Simulation summary

We ran r²SCAN+rVV10 on the etch step *InBr + Br2(g) → *InBr-Br + Br (on 1 P), where Br is shared with In (Br2 splitting its Br-Br bond; once the site has reacted with 1 Br2) on bare InP(110) (1.47 nm² cell) and found that its zero-point vibrational energy correction to the adsorption energy before reaction is 0.02 eV and its zero-point correction to ΔE_r, infinitely separated reactants to product is 0.01 eV.